According to PBEsol, Nb2Co3NiSi4 [P-4m2] has a heat of formation of -0.63 eV atom⁻¹.

According to WC, CaSiSe3 [#221] has a heat of formation of -0.63 eV atom⁻¹.

According to r²SCAN, Bi5InSr2 [#139] has a heat of formation of -0.47 eV atom⁻¹.

According to vdW-DF-C09, Al4Co4MoNbTi2 [#8] (remark: doubtful: it includes the strain energy of another functional's geometry) has a heat of formation of -0.34 eV atom⁻¹.

According to PBEsol, Pd5TaSi [#123] has a heat of formation of -0.56 eV atom⁻¹.

According to r²SCAN, PbSnZn2As4 [#40] has a heat of formation of -0.18 eV atom⁻¹.

According to rSCAN, NbSiSe [#129] (remark: doubtful: it includes the strain energy of another functional's geometry) has a heat of formation of -0.75 eV atom⁻¹.

At the PBEsol level, Cd3Mg2S4Se [#119] shows a heat of formation of -0.90 eV atom⁻¹.

At the PBEsol level, BiCoHf3 [#11] shows a heat of formation of -0.29 eV atom⁻¹.

According to HSE06, CdAg2GeS3Te [#8] has a heat of formation of -0.37 eV atom⁻¹.

According to LDA, PdNb2S4 [#12] has a heat of formation of -1.18 eV atom⁻¹.

According to PBEsol, NiBiO4 [I41md] has a heat of formation of -0.81 eV atom⁻¹.